We ran the Bethe-Salpeter equation (on r2SCAN's bands) on NaMgScSe3 (R3m) (gap: G0W0) and found that its Eb^BSE (lowest singlet exciton) is 0.424 eV, its splitting between the lowest singlet exciton and the first bright exciton is 36 meV, its splitting between the lowest singlet and the first non-dark singlet is 36 meV, its total oscillator strength per unit volume of the lowest-energy bright exciton is 2.04 per nm³ and its lowest bright exciton oscillator strength for optimally polarised light is 3.1 per nm³. When the (10-14) surface plane of Fe3RhO6 (R3) is calculated with r2SCAN+U (remark: may be polar), the specific surface energy is 1.71 J m⁻².